formula  system  method  remark  result
missing O atom near the interface of amorphous SiO2 with amorphous InGaZnO4  6.4 Å into the amorphous InGaZnO4 from interface 1, total charge +2, reaction: H in the O vacancy + H on a nearby anion → the vacancy + H2  HISS  one path at one site in one model; not checked against measurements  reverse energy barrier 0.45 eV
F at an interstitial site in amorphous In-Ga-Zn oxide (In:Ga:Zn = 1:3:2 at. ratio)  at a site where it rests at charge -1 as a fluoride ion, with F bonded to Ga at 1.87 Å, Zn at 2.27 Å, Fermi level at the conduction band minimum, against ½F2  HSE06  a learned potential made the glass; not checked against measurements; one site in one model  formation energy of the defect in the -1 charge state -3.25 eV
cleavage of the OCH2CF3–H bond in gas-phase CF3CH2OH  parent molecule: 2,2,2-trifluoroethanol  ωB97M-V//ωB97X-D3(BJ)  not checked against measurements  bond strength (BDE, 0 K) 4.46 eV
(Y, Si)-codoped HfO2 in the antipolar Pbca structure (12.5% and 6.25% cation substitution, respectively, with compensating vacancies at 3.12% of O sites)  stress-free, one quasi-random Hf26Y4Si2O62 cell  r2SCAN+rVV10  not checked against measurements  theoretical electronic band gap (counting any defect levels) 4.45 eV